First-principles data

We ran HSE06 hybrid DFT on ordered WVS0.5Se3.5 in P3m1 (fixed W2Mo2SSe7 cell) and found that its calculated band gap is 0.00 eV.

When GaCu$_{2}$BTe$_{3}$Se in P1, No. 1 is calculated with HSE06 hybrid DFT, the formation energy is -0.23 eV per atom.

We ran r2SCAN meta-GGA on InBNP in R3m (remark: doubtful: the gap is so narrow that the bands may be inverted) and found that its hole mass (harmonic mean over directions) is 0.238 m_e.

We ran r2SCAN meta-GGA on SnTiHf in I4mm, No. 107 and found that its resistivity from phonons at 300 K (in the basal plane) is 82.01 μΩ cm, its resistivity from phonons at 300 K (along c) is 42.19 μΩ cm, its electron-phonon coupling constant λ is 0.333 and its electrons' mean free path at 300 K is 6.459 nm.

When Co$_{3}$FeB$_{2}$ in Fmm2, No. 42 is calculated with MACE-MPA-0 (machine-learned potential), the elastic Debye temperature is 649.5 K.

When Mg$_{5}$In in P4/mmm, No. 123 is calculated with DFT (PBEsol), the phonon-limited resistivity at 300 K is 5.1 μΩ cm.

We ran HSE06 hybrid DFT on KCsS in F$\bar{4}$3m, No. 216 and found that its volume is 40.3 Å³ per atom.

We ran r2SCAN meta-GGA on LaNi2As2 in I4/mmm (+0.75% biaxial strain in the (001) plane) (remark: without LO-TO splitting) and found that its highest zone-center phonon is 233 cm⁻¹.